Simulation summary

stannite Cu2CoSnSe4, vanadium replacing tin, 1 out of 4 by r²SCAN+rVV10 -> substitution energy -0.5 eV
RhAlCl6, platinum replacing rhodium (PtRh) in a sheet, 1 out of 4 by GAM (remark: doubtful: it includes the strain energy of another functional's geometry) -> substitution energy 1.1 eV
MgTi5Ni6 (space group No. 12), niobium replacing titanium (NbTi) (site 2 of 3), 1 out of 10 by r2SCAN -> substitution energy 0.7 eV
LaRhAsO (space group No. 129), antimony replacing arsenic (SbAs), 1 out of 8 by PBEsol -> substitution energy 0.5 eV